Computed values

| Compound | Case | Method | Remark | Result |
|---|---|---|---|---|
| one silver atom incorporated on the molybdenum sublattice of tetragonal MoSi₂ at 3.1 Å below the silicon-terminated (112) face | - | rev-vdW-DF2 | this method missed its lab check on pure metals | substitution energy (Ag taken from solid Ag, Mo returned to solid Mo) 3.06 eV; segregation energy (from the like site 5.0 Å deep, negative if this site is favored) -0.53 eV |
| (101̄0) face of ruthenium with one indium atom incorporated substitutionally in its first atomic layer | - | BEEF-vdW on rescaled rev-vdW-DF2 geometries | the same calculation in rev-vdW-DF2 missed its lab check on pure metals | substitution energy (In taken from gaseous InH3 minus 3/2 H2, Ru returned to solid Ru) -3.34 eV; segregation energy (from the like site 4.6 Å deep, negative if this site is favored) -2.39 eV |
| stepped Rh(211) with one Rh atom at a depth of 4.5 Å replaced by F | - | rev-vdW-DF2 | this method missed its lab check on pure metals | substitution energy (F taken from gaseous HF minus ½ H2, Rh returned to solid Rh) 3.67 eV |
| one gallium atom incorporated on the nickel sublattice of NiSi at 1.7 Å below the Ni/Si-terminated (111) face | lattice parameters b < a < c | rev-vdW-DF2 | this method missed its lab check on pure metals; metastable, as the impurity lies lower away from the site | substitution energy (Ga taken from gaseous GaH3 minus 3/2 H2, Ni returned to ferromagnetic solid Ni) 0.32 eV; segregation energy (from the like site 4.0 Å deep, negative if this site is favored) -0.52 eV |
| N in place of one Ti atom 4.7 Å below the Si-terminated C54-TiSi2(111) surface | axes a < b < c, N relaxes off the site | r²SCAN+rVV10 on rescaled rev-vdW-DF2 geometries | the same calculation in rev-vdW-DF2 missed its lab check on pure metals; the clean surface is partly reconstructed | substitution energy (N taken from gaseous NH3 minus 3/2 H2, Ti returned to solid Ti) 4.58 eV |